MnGaAlTe3Se (space group Pmn21) | r2SCAN+rVV10 | spin-spiral stabilization energy relative to the most stable collinear configuration: 7.3 meV per magnetic atom | spin-spiral rotation angle per unit length: 271 ° per nm | spin-spiral period length 2π/q: 13 Å | canting angle from collinear alignment of the spin spiral's closest spins that rotate relative to each other: 68 deg